amorphous Al2O3/monolayer MoS2 stack, S vacancy (charge -2; spin moment 2 μB; 1.6 Å into the monolayer MoS2 from the interface; nearest its centre are Mo at 2.4 Å, Mo at 2.5 Å and Mo at 2.5 Å) in a stack by PBEsol on HSE06+D3(BJ) geometries (remark: atoms' shifts narrowly missed their lab check; one small model of the interface) -> defect-induced S 2p core-level binding energy shift (initial-state approximation, mean of 2 atoms at 4.5 Å from the defect centre) -0.86 eV